rutile TiO2 with 2 Y for Ti and 2 F for O in 8 formula units, lowest arrangement found, stress-free, space group P1, the ideal rutile cell's axes a ≤ b by PBEsol on r2SCAN+rVV10 geometries (remark: not checked against measurements; the rutile cell is partly reconstructed) → a-axis Born effective charge averaged over the Ti atoms 4.81 e, average Z*bb(Ti) 4.96 e, average c-axis Born charge of titanium 6.31 e, a-axis Born effective charge averaged over the Y atoms 3.87 e, average Z*bb(Y) 4.33 e, average c-axis Born charge of yttrium 4.21 e
anatase phase of TiO₂, (001)-oriented film under +2% biaxial strain, space group I41/amd, axes of the ideal anatase cell with a ≤ b by PBEsol on r2SCAN+rVV10 geometries (remark: not checked against measurements) → a-axis Born effective charge averaged over the Ti atoms 6.49 e, average Z*bb(Ti) 6.49 e, average c-axis Born charge of titanium 5.88 e, a-axis Born effective charge averaged over the O atoms -3.24 e, average Z*bb(O) -3.24 e, average c-axis Born charge of oxygen -2.94 e
rutile TiO₂ supercell (8 formula units) with 1 Sr and 2 Ta substituting for Ti atoms, lowest-energy arrangement identified, zero stress, space group Cm (No. 8), axes of the ideal rutile cell with a ≤ b by PBEsol on r2SCAN+rVV10 geometries (remark: not checked against measurements) → a-axis Born effective charge averaged over the Ti atoms 5.05 e, average Z*bb(Ti) 5.05 e, average c-axis Born charge of titanium 6.15 e, a-axis Born effective charge averaged over the Ta atoms 6.50 e, average Z*bb(Ta) 6.50 e, average c-axis Born charge of tantalum 8.08 e
perovskite cell of 8 SrTiO₃ units with 6 of its titanium atoms replaced by zirconium, one special quasirandom structure, stress-free, space group P21, pseudo-cubic axes ordered a ≤ b ≤ c by PBEsol on r2SCAN+rVV10 geometries (remark: not checked against measurements) → a-axis Born effective charge averaged over the Ti atoms 6.13 e, average Z*bb(Ti) 6.19 e, average c-axis Born charge of titanium 5.48 e, a-axis Born effective charge averaged over the O atoms -2.88 e, average Z*bb(O) -2.89 e, average c-axis Born charge of oxygen -2.77 e
(Mg, Ta) co-doped anatase TiO₂ (2 Mg_Ti + 4 Ta_Ti in 12 f.u.), lowest-energy config. found, stress = 0, SG P-1, ideal anatase axes, a ≤ b by PBEsol on r2SCAN+rVV10 geometries (remark: not checked against measurements) → a-axis Born effective charge averaged over the Ti atoms 6.55 e, average Z*bb(Ti) 5.99 e, average c-axis Born charge of titanium 5.28 e, a-axis Born effective charge averaged over the Ta atoms 6.46 e, average Z*bb(Ta) 7.23 e, average c-axis Born charge of tantalum 6.32 e
TiO₂ in its rutile form, (111) film strained 25% of the way to the lattice of SnO2, space group C2, the ideal rutile cell's axes a ≤ b by PBEsol on r2SCAN+rVV10 geometries (remark: not checked against measurements; its symmetry isn't settled) → a-axis Born effective charge averaged over the Ti atoms 6.10 e, average Z*bb(Ti) 6.10 e, average c-axis Born charge of titanium 7.62 e, a-axis Born effective charge averaged over the O atoms -3.05 e, average Z*bb(O) -3.05 e, average c-axis Born charge of oxygen -3.81 e
(Sc, Ta) co-doped anatase TiO₂ (2 Sc_Ti + 2 Ta_Ti in 8 f.u.), lowest-energy config. found, stress = 0, SG P-1, ideal anatase axes, a ≤ b by PBEsol on r2SCAN+rVV10 geometries (remark: not checked against measurements) → a-axis Born effective charge averaged over the Ti atoms 6.34 e, average Z*bb(Ti) 6.56 e, average c-axis Born charge of titanium 5.06 e, a-axis Born effective charge averaged over the Sc atoms 4.59 e, average Z*bb(Sc) 4.33 e, average c-axis Born charge of scandium 4.32 e
perovskite SrTiO₃ supercell of 4 formula units with 2 Ti replaced by Ga and 1 O removed, lowest arrangement found, stress-free, space group Amm2, pseudocubic axes a ≤ b ≤ c by PBEsol on r2SCAN+rVV10 geometries (remark: not checked against measurements) → a-axis Born effective charge averaged over the Ti atoms 5.22 e, average Z*bb(Ti) 6.85 e, average c-axis Born charge of titanium 4.50 e, a-axis Born effective charge averaged over the O atoms -2.60 e, average Z*bb(O) -2.74 e, average c-axis Born charge of oxygen -2.40 e